## TiVO4(010) slab [Imm2], t_film = 3.8 Å
HSE06 hybrid DFT results
remark: doubtful
VBM depth below vacuum: 6.24 eV

## Sc2Sb2Se3S3 [Pm]
r²SCAN+rVV10 results
harmonic average of the effective mass of holes over crystal directions: 0.593 m0
mixing enthalpy with respect to P21/m ScSbSe3 and P21/m ScSbS3: 9.821 meV/atom

## MnPtGe(11-20) slab [P-6m2], t_film = 4.2 Å
r2SCAN meta-GGA results
work function Φ: 4.42 eV

## TaNbNi2Al4 [Cm]
DFT (PBEsol) results
near-Fermi-level density of states (DOS, window half-width ≈ 0.4 eV): 0.745 states/eV per atom